Computed values

HfTiO4 (hafnium titanate) (P-42_1m), +0.5% (001) biaxial strain / DFT-r2SCAN / theoretical smallest direct gap 2.793 eV